ZrAg4, (110) thin film, ~14 Å slab cut parallel to {210} of the cubic parent structure, with Au occupying the outermost Ag sites
functional: vdW-DF-cx
WF: 4.74 eV

In3AlAs3Sb (Pm)
functional: DFT-HSE06
calculated widest band gap in the vicinity of the Fermi level: 0.646 eV
calculated E_LUMO − E_HOMO: 0.646 eV

SnFBr (P21/m), sheet, 2 layers
functional: r2SCAN+rVV10
conduction band minimum below the vacuum level: 2.07 eV

HfSi2 (hafnium disilicide) (C2/c, No. 15), point defect Co(Si) (next to 4 Hf and 4 Si), sublattice concentration 1/20
functional: BEEF-vdW
D(E) averaged from about 0.4 eV below to about 0.4 eV above EF: 0.341 states/eV per atom

Cs2NaTiF6 (Fm-3m), (110) surface, 6.2 Å film
functional: DFT-r2SCAN
maximum spin magnetic moment on a single atom: 0.755 μB

Lu5Tl3 (P63/mcm, No. 193), point defect V(Tl)^{0}, in the thallium-rich limit, using a cell of 32 atoms
functional: r2SCAN+SOC
remark: doubtful: it includes the strain energy of another functional's geometry
E_f: 2.48 eV

MnPd6Al (P4/mmm, No. 123)
functional: PBEsol+DMFT
maximum dynamically screened moment of a d shell in the paramagnetic state: 4.080 μB
instantaneous d-shell moment (maximum over sites): 4.165 μB

Y2Sc3AlN6 (C2, No. 5)
functional: DFT-r2SCAN
lattice parameter along the a axis: 5.632 Å
b lattice parameter: 9.747 Å
c: 5.605 Å

InPd4Bi3 (Imm2, No. 44)
functional: PET-MAD-S 1.6 (machine-learned potential)
V/N: 22.0 Å3/atom

(101) Hf2Cu2Ga surface (P4/mbm, No. 127), t_film = 13.2 Å
functional: AM05
remark: doubtful: it includes the strain energy of another functional's geometry
surface energy: 2.36 J m-2

Na5BrI4 (I4/mmm), (110) surface, 12.7 Å film
functional: HISS+SOC
conduction band minimum below the vacuum level: 1.84 eV

Sc7GaN8 (C2/m, No. 12)
functional: DFT-r2SCAN
lattice parameter along the a axis: 13.82 Å
b lattice parameter: 3.160 Å
c: 10.46 Å